Simulation summary

Task: estimate the r²SCAN result for Y<sub>3</sub>Co<sub>13</sub>B<sub>2</sub> in P6/mmm.
Answer: crystal density 7.60 g cm⁻³, decomposition energy ΔE<sub>d</sub> (compound minus competing phases) 52 meV per atom, cohesion energy 4.95 eV atom⁻¹ and DOS at E<sub>F</sub> 0.91 per eV per atom

Task: estimate the r²SCAN result for Co<sub>2</sub>Ni<sub>3</sub>In in P-3m1.
Answer: ΔH<sub>f</sub> -0.02 eV atom⁻¹

Task: estimate the r²SCAN result for the (21-30) face of Y<sub>3</sub>BO<sub>3</sub>N<sub>2</sub> in P-6m2 (remark: may be polar).
Answer: surface energy 1.15 J m-2

Q: What does r²SCAN+U+rVV10 give for Bi2Fe2O5 in Pnma?
A: The maximum on-site magnetic moment is 3.43 μ_B, the magnetic polarization J is 0.00 T and the energy of the lowest non-ferromagnetic order relative to the ferromagnetic state is -36 meV per magnetic atom.